Computed values

According to M05-2X, trigonal Cd6S3SeTe2 (space group P3m1, trigonal) has a calculated E_g (direct) of 2.938 eV.
At the GW (G0W0 from r2SCAN) level, trigonal Hg2Mg4SeTe5 (space group P3m1, trigonal) (+0.8% strain applied along the [11-20] axis) shows a calculated E_g (direct) of 0.770 eV.
At the mBJ level, monoclinic Cu2InScO4 (space group P2/m, monoclinic) shows a calculated E_g (direct) of 1.710 eV.
At the HISS level, monoclinic YInGe2O7 (space group C2, monoclinic) ((001) biaxial strain, ε = -1%) shows a calculated E_g (direct) of 5.879 eV.
According to DFT-HSE06, LaSF (space group R-3m) has a calculated E_g (direct) of 3.950 eV. When LaSF (tetragonal, PbFCl type, P4/nmm) is measured, the optical gap is 3.0 eV (diffuse reflectance).
According to TPSSh, orthorhombic Zn2Cl3Br (space group Pmm2, orthorhombic) has a calculated E_g (direct) of 4.298 eV.
According to SOGGA11-X, alpha-MgCl2 (space group R-3m, rhombohedral) ([1-100], [11-20] shear strain component = +1.8%) has a calculated E_g (direct) of 8.905 eV. Experiment gives unstrained MgCl2 (R-3m) a band gap of 9.2 eV.
At the DFT-HSE06 level, triclinic InAu2AsS4 (space group P1, triclinic) shows a calculated E_g (direct) of 2.093 eV.
According to DFT-HSE06, rhombohedral BaWF6 (space group R-3m, rhombohedral) (remark: doubtful: a missing or small moment may come from starting with too little spin, or none) has a calculated E_g (direct) of 1.650 eV.
At the HISS level, tetragonal BaSrTa2N2S4 (space group I4mm, tetragonal) shows a calculated E_g (direct) of 1.155 eV.
At the DFT-HSE06 level, rhombohedral Mg2Cd3S3Se2 (space group R3m, rhombohedral) ((0001) biaxial strain, ε = -3%) shows a calculated E_g (direct) of 1.764 eV, a strain energy per atom of 14.32 meV atom⁻¹ and a direction-averaged in-plane stress σ_ip (positive for tension) of -3.029 GPa.
At the DFT-HSE06 level, rhombohedral InAl4P5 (space group R3m, rhombohedral) ((0001) biaxial strain, ε = +0.5%) shows a calculated E_g (direct) of 2.789 eV.
At the GW (G0W0 from HSE06) level, cubic TiAuIn (space group F-43m, cubic) shows a calculated E_g (direct) of 1.289 eV.
At the evGW@r2SCAN level, CuPN2 (space group I-42d) shows a calculated E_g (direct) of 3.506 eV.
According to DFT-PBEsol, rhombohedral BaGeO3 (space group R-3, rhombohedral) ((11-20) biaxial strain, ε = -0.5%) has a calculated E_g (direct) of 3.598 eV.
According to mBJ, dreyerite (BiVO4) ((001) plane strained biaxially by +2.25%, remaining dimensions unchanged) has a calculated E_g (direct) of 3.435 eV.